At the PBE level, Al1 O3 Sc1 [R3c] (+3% (0001) biaxial strain) shows a lowest optical phonon at the zone centre (negative if imaginary) of 210.9 cm⁻¹.

At the r2SCAN+rVV10 level, O4 Sn1 Zr1 [Cmmm] (-3% (010) biaxial strain) shows a lowest optical phonon at the zone centre (negative if imaginary) of 13.83 cm⁻¹.

According to PBE, Ag2 Li7 N3 [R$\bar{3}$m] has a lowest optical phonon at the zone centre (negative if imaginary) of -135.6 cm⁻¹.

According to MACE-MPA-0 (machine-learned potential), As1 In3 Sb2 [Imm2] (uniaxial strain ∥ [100]: +0.75%) has a lowest optical phonon at the zone centre (negative if imaginary) of 46.28 cm⁻¹.

At the PET-MAD-S 1.6+D3(BJ) (machine-learned potential) level, wurtzite InAs [P63mc] shows a lowest optical phonon at the zone centre (negative if imaginary) of 46.67 cm⁻¹.

According to rigid-ion Morse (force field), Cu2 O1 [Pn$\bar{3}$m] (+2.4% (110) biaxial strain) has a lowest optical phonon at the zone centre (negative if imaginary) of -26.49 cm⁻¹.

At the PET-OMat-S (machine-learned potential) level, Ta2ZnSi [Pmmm] shows a lowest optical phonon at the zone centre (negative if imaginary) of 24.74 cm⁻¹.

According to PBE, B2PN [P-4m2] (-2.4% biaxial strain in the (001) plane) has a lowest optical phonon at the zone centre (negative if imaginary) of 414.2 cm⁻¹.

At the SevenNet-l3i5 (machine-learned potential) level, Lu1 Nb1 O4 [P2$_{1}$] shows a lowest optical phonon at the zone centre (negative if imaginary) of 92.61 cm⁻¹.

According to r2SCAN, Nb1 O4 Sb1 [Pna2$_{1}$] (-1% (001) biaxial strain) has a lowest optical phonon at the zone centre (negative if imaginary) of 50.20 cm⁻¹, a mean electronic relative permittivity of 5.732 and a long-wavelength refractive index (mean over directions) of 2.394. In experiments on unstrained Nb1 O4 Sb1 (stibiocolumbite, Pna21), the refractive index is 2.46 (at 589 nm, greatest principal value).

At the PET-OMat-S (machine-learned potential) level, Ga2AlAs2Sb [P3m1] shows a lowest optical phonon at the zone centre (negative if imaginary) of 46.55 cm⁻¹.

At the PBE level, Al1 Hf1 [P$\bar{6}$m2] shows a lowest optical phonon at the zone centre (negative if imaginary) of 148.8 cm⁻¹.

According to MEAM (force field), dhcp Al ((0001) in-plane biaxial strain of +3%, no out-of-plane cell relaxation) has a lowest optical phonon at the zone centre (negative if imaginary) of 90.35 cm⁻¹.

At the rigid-ion Morse (force field) level, Ba1 Ca2 O9 Ti3 [Cmmm] shows a lowest optical phonon at the zone centre (negative if imaginary) of 77.21 cm⁻¹.

At the rigid-ion Morse (force field) level, Ba1 Ca1 Cu4 O4 [I$\bar{4}$m2] (remark: doubtful: it relaxed to a cell whose proportions differ from the given one's by over 8%) shows a lowest optical phonon at the zone centre (negative if imaginary) of -73.13 cm⁻¹.

At the MACE-MPA-0 (machine-learned potential) level, Au2 Ti1 [I4/mmm] ((001) in-plane biaxial strain of +1.6%, no out-of-plane cell relaxation) shows a lowest optical phonon at the zone centre (negative if imaginary) of 102.8 cm⁻¹.

At the SevenNet-0 (machine-learned potential) level, C2 Hf2 O1 Ti1 [I4/mmm] shows a lowest optical phonon at the zone centre (negative if imaginary) of 110.5 cm⁻¹.

According to LDA, a 2D slab of Fe1 H2 O2 (ε$_{biax}$ = +1% in plane) has a lowest optical phonon at the zone centre (negative if imaginary) of 249.7 cm⁻¹.

At the MACE-MPA-0 (machine-learned potential) level, Ni3Ag [Cmmm] shows a lowest optical phonon at the zone centre (negative if imaginary) of 64.80 cm⁻¹.

According to PBE, PbSi5C6 [P31m] has a lowest optical phonon at the zone centre (negative if imaginary) of 156.4 cm⁻¹, a mean electronic relative permittivity of 8.510, a long-wavelength refractive index (mean over directions) of 2.917 and a birefringence (extraordinary less ordinary index) of 0.066.

According to LDA, Hg3 P2 [Pn$\bar{3}$m] has a lowest optical phonon at the zone centre (negative if imaginary) of -50.93 cm⁻¹.

According to PET-OMAD-S+D3(BJ) (machine-learned potential), Cs2LiInCl6 [Fm-3m] has a lowest optical phonon at the zone centre (negative if imaginary) of 55.64 cm⁻¹.

At the SevenNet-l3i5 (machine-learned potential) level, Ge1 Si3 [R3m] shows a lowest optical phonon at the zone centre (negative if imaginary) of 111.4 cm⁻¹.

At the r2SCAN level, Al1 In3 P3 Sb1 [Amm2] shows a lowest optical phonon at the zone centre (negative if imaginary) of 52.14 cm⁻¹.

At the PBE+D3(BJ) level, Ga1 In1 S1 Se1 [P$\bar{6}$m2] (at 4 GPa) shows a lowest optical phonon at the zone centre (negative if imaginary) of 31.54 cm⁻¹.

According to PBE, Al2 N1 P1 [P3m1] has a lowest optical phonon at the zone centre (negative if imaginary) of 146.2 cm⁻¹.

At the MACE-MPA-0 (machine-learned potential) level, HfTaNb2Si8 [Imm2] shows a lowest optical phonon at the zone centre (negative if imaginary) of 83.09 cm⁻¹.

According to PBEsol, O3-NaRhO$_{2}$ (+0.75% (0001) biaxial strain) has a lowest optical phonon at the zone centre (negative if imaginary) of 172.5 cm⁻¹, a mean electronic relative permittivity of 6.877 and a long-wavelength refractive index (mean over directions) of 2.622.

At the MACE-MPA-0 (machine-learned potential) level, Al1 O12 Pb4 Ru1 Ta2 [I4/mmm] shows a lowest optical phonon at the zone centre (negative if imaginary) of -91.48 cm⁻¹.

At the PBE level, Si1 Ti1 [Cmmm] (-1% (010) biaxial strain) shows a lowest optical phonon at the zone centre (negative if imaginary) of 111.2 cm⁻¹.

According to GFN1-xTB (tight binding), Ge1 Si2 Sn1 [R3m] (uniaxial strain ∥ [1$\bar{1}$00]: +0.8%) has a lowest optical phonon at the zone centre (negative if imaginary) of 41.43 cm⁻¹.

According to EAM (force field), Fe1 Ni1 Pd1 Pt1 [Pmmm] has a lowest optical phonon at the zone centre (negative if imaginary) of 117.5 cm⁻¹.